Calculations on O⁻ formation from gaseous TaOBr2 by electron-induced ion-pair dissociation, leaving TaBr2⁺ with ωB97M-V//ωB97X-D3(BJ) (remark: not checked against measurements) yield a thermochemical threshold energy at 0 K of 14.17 eV.
Calculations on the dissociative attachment process e + SOF4 → O + SF4⁻ in the gas phase with PBE0-D3(BJ)//ωB97X-D3(BJ) (remark: not checked against measurements) yield a thermochemical threshold energy at 0 K of 1.99 eV.